We ran rev-vdW-DF2 on the band of the bend of OH bonded to Si (mixed with the Si-O stretch of OH bonded to Si; motion of the slab's own bonds; 2 modes per cell) at the reacting site before the step O-H* + SiMe3(OEt) → O-SiMe2(OEt)* + CH4 on α-cristobalite SiO2(101) with 4.9 single silanols per nm² (1.6 nm² cell) (remark: such values missed their lab check in r2SCAN+rVV10) and found that its harmonic wavenumber (intensity-weighted mean) is 977 cm-1.